First-principles data

We ran DFT (r2SCAN) on Al2TaC3 (P-3m1) (-1% biaxial strain in the (10-10) plane) (remark: without LO-TO splitting) and found that its highest phonon wavenumber at q = 0 (without LO–TO splitting) is 694 cm-1.

When L10 AuCu (P4/mmm) (-1% uniaxial strain along [110]) is calculated with EAM (force field) (remark: without LO-TO splitting), the highest phonon wavenumber at q = 0 (without LO–TO splitting) is 196 cm-1.

We ran SevenNet-0 (machine-learned potential) on Sr2IrGe (strontium iridium germanide) (R3m, No. 160) (remark: without LO-TO splitting) and found that its highest phonon wavenumber at q = 0 (without LO–TO splitting) is 212 cm-1.

We ran DFT (r2SCAN) on WPtCd (P4/nmm) (remark: without LO-TO splitting) and found that its highest phonon wavenumber at q = 0 (without LO–TO splitting) is 216 cm-1.

When K2CaTe2 (potassium calcium telluride) (Ibam, No. 72) is calculated with DFT (r2SCAN) (remark: without LO-TO splitting), the highest phonon wavenumber at q = 0 (without LO–TO splitting) is 250 cm-1.

When the Ca-Rh-Co compound Ca2Rh3Co (R-3m, No. 166) is calculated with DFT-PBEsol (remark: without LO-TO splitting), the highest phonon wavenumber at q = 0 (without LO–TO splitting) is 271 cm-1.

We ran DFT (r2SCAN) on Cd7 S2 Se2 Te3 (C2/m, No. 12) (remark: without LO-TO splitting) and found that its highest phonon wavenumber at q = 0 (without LO–TO splitting) is 213 cm-1.

When Cr3Si (chromium silicide) (Fm-3m, No. 225) is calculated with DFT-PBEsol (remark: without LO-TO splitting), the highest phonon wavenumber at q = 0 (without LO–TO splitting) is 389 cm-1.

We ran BEEF-vdW on Ge1 Rb2 Se4 Zn1 (I-42m, No. 121) (remark: without LO-TO splitting) and found that its highest phonon wavenumber at q = 0 (without LO–TO splitting) is 262 cm-1.

When Cl1 I1 Sr1 (P4/nmm, No. 129) is calculated with r2SCAN+D3(BJ) (remark: without LO-TO splitting), the highest phonon wavenumber at q = 0 (without LO–TO splitting) is 219 cm-1.

When ordered In0.75Ga0.25P0.5Sb0.5 (R3m, No. 160) ((0001) biaxial strain, ε∥ = +3.6%, ε⊥ = 0) is calculated with DFT (r2SCAN) (remark: without LO-TO splitting), the highest phonon wavenumber at q = 0 (without LO–TO splitting) is 323 cm-1.

We ran PET-MAD-S 1.6 (machine-learned potential) on GaAl2As3 (gallium aluminum arsenide) (Cmc21, No. 36) (remark: without LO-TO splitting) and found that its highest phonon wavenumber at q = 0 (without LO–TO splitting) is 376 cm-1.

We ran DFT-PBEsol on ordered Sn0.375Si0.125Ge0.5 (Amm2, No. 38) (remark: without LO-TO splitting) and found that its highest phonon wavenumber at q = 0 (without LO–TO splitting) is 333 cm-1.

We ran DFT-PBEsol on the Mo-Mn compound Mo3Mn (Cmmm, No. 65) (remark: without LO-TO splitting) and found that its highest phonon wavenumber at q = 0 (without LO–TO splitting) is 288 cm-1.

When Ga3Al2Bi3Sb2 (gallium aluminum bismuth antimonide) (C2, No. 5) ((001)-plane biaxial strain: +1.6%) is calculated with SevenNet-l3i5 (machine-learned potential) (remark: without LO-TO splitting), the highest phonon wavenumber at q = 0 (without LO–TO splitting) is 223 cm-1.

We ran DFT (r2SCAN) on ordered Mg0.25Zn0.75S (P3m1, No. 156) (remark: without LO-TO splitting) and found that its highest phonon wavenumber at q = 0 (without LO–TO splitting) is 394 cm-1.

When ordered Cs0.5K0.5InPb (P4mm, No. 99) is calculated with DFT (LDA) (remark: without LO-TO splitting), the highest phonon wavenumber at q = 0 (without LO–TO splitting) is 132 cm-1.

We ran DFT-PBEsol on Ga1 S1 Se2 Te1 Y1 Zn1 (P1, No. 1) (fixed ZnInGaSe2STe cell) (remark: without LO-TO splitting) and found that its highest phonon wavenumber at q = 0 (without LO–TO splitting) is 329 cm-1.

We ran PET-OMat-S (machine-learned potential) on the Mg-Au-Al compound Mg3Au4Al (P4/mmm, No. 123) (remark: without LO-TO splitting) and found that its highest phonon wavenumber at q = 0 (without LO–TO splitting) is 264 cm-1.

We ran hybrid DFT (HSE06) on CdMn2TiO6 (R3) (on the lattice of CdMn2SnO6) (remark: without LO-TO splitting) and found that its highest phonon wavenumber at q = 0 (without LO–TO splitting) is 642 cm-1.

We ran DFT (r2SCAN) on Cl5 F3 Pd2 (Cm, No. 8) ((001)-plane biaxial strain: -3.6%) (remark: without LO-TO splitting) and found that its highest phonon wavenumber at q = 0 (without LO–TO splitting) is 628 cm-1.

We ran MACE-MPA-0 (machine-learned potential) on PdHgS2 (palladium mercury sulfide) (P3m1, No. 156) (remark: without LO-TO splitting) and found that its highest phonon wavenumber at q = 0 (without LO–TO splitting) is 272 cm-1.

We ran DFT (r2SCAN) on Sc2NiAs (Amm2) (-1% biaxial strain in the (001) plane) (remark: without LO-TO splitting) and found that its highest phonon wavenumber at q = 0 (without LO–TO splitting) is 267 cm-1.

We ran hybrid DFT (HSE06) on W3Cr (Cmmm) (remark: without LO-TO splitting) and found that its highest phonon wavenumber at q = 0 (without LO–TO splitting) is 306 cm-1.

When Pd2AuZn3 (P4/mmm) (at 10 GPa) is calculated with hybrid DFT (HSE06) (remark: without LO-TO splitting), the highest phonon wavenumber at q = 0 (without LO–TO splitting) is 224 cm-1.

When Ge1 Hf1 O4 (Cmmm, No. 65) is calculated with SevenNet-0 (machine-learned potential) (remark: without LO-TO splitting), the highest phonon wavenumber at q = 0 (without LO–TO splitting) is 767 cm-1.

We ran DFT (r2SCAN) on ordered Cd0.4Mg0.6S0.4Te0.6 (R3m, No. 160) ((0001)-plane biaxial strain: +1%) (remark: without LO-TO splitting) and found that its highest phonon wavenumber at q = 0 (without LO–TO splitting) is 307 cm-1.

We ran DFT (r2SCAN) on Cu3Au-type MnNi3 (remark: without LO-TO splitting) and found that its highest phonon wavenumber at q = 0 (without LO–TO splitting) is 299 cm-1.

When ReCoGe (rhenium cobalt germanide) (P63/mmc, No. 194) is calculated with PET-OMat-S (machine-learned potential) (remark: without LO-TO splitting), the highest phonon wavenumber at q = 0 (without LO–TO splitting) is 262 cm-1.

We ran DFT (r2SCAN) on Hf2ZrTi3N6 (hafnium zirconium titanium nitride) (C2/m, No. 12) (pressurized to 12 GPa) (remark: without LO-TO splitting) and found that its highest phonon wavenumber at q = 0 (without LO–TO splitting) is 585 cm-1.

When gamma'-MoC (P63/mmc) (at 4 GPa) is calculated with hybrid DFT (HSE06) (remark: without LO-TO splitting), the highest phonon wavenumber at q = 0 (without LO–TO splitting) is 738 cm-1.

We ran DFT (r2SCAN) on CsPdBr3 (C2/m) (+3% biaxial strain in the (100) plane) (remark: without LO-TO splitting) and found that its highest phonon wavenumber at q = 0 (without LO–TO splitting) is 257 cm-1.